Computed values

Ba$_4$LuO$_{10}$Y$_3$ in Cm
functional: r2SCAN+D3(BJ)-ATM
energy of mixing from Ba2Lu2O5 and Ba2Y2O5 in the Ima2 structure: -1.784 meV/atom